First-principles data

(1 1 0)-oriented D03 Fe3Si surface | RPBE | RPBE adsorption energy of H -0.68 eV | RPBE Ead(OH) -0.57 eV | difference in adsorption energy (H minus OH) calculated with the RPBE functional -0.12 eV
Ga22ZnZrAs24 (Imm2) | RPBE | RPBE adsorption energy of H 0.24 eV